the gas-phase dissociative electron attachment e⁻ + GeClI3 → GeI3⁻ + Cl by PBE0-D3(BJ)//ωB97X-D3(BJ) (remark: not checked against measurements) -> thermochemical threshold energy at 0 K -0.24 eV